Computed values

AlLaPtAu (space group #160) / DFT-PBEsol (remark: without LO-TO splitting) / highest zone-center phonon 298 cm⁻¹
InGa2AlAs4 (space group P-42m) / DFT-PBEsol (remark: without LO-TO splitting) / highest zone-center phonon 348 cm⁻¹
Sc$_{2}$Ru$_{3}$Ir (space group #166) / SevenNet-l3i5 (machine-learned potential) (remark: without LO-TO splitting) / highest zone-center phonon 305 cm⁻¹
PtTeBr$_{2}$ (space group #11), at the lattice parameters of PtTeCl$_{2}$ / rVV10 (remark: without LO-TO splitting) / highest zone-center phonon 210 cm⁻¹